When ordered Mg₀.₈Zn₀.₂O (I4/m, #87) is calculated with PBEsol (remark: doubtful), the directionally averaged hole effective mass (harmonic mean) is 2.360 m_0.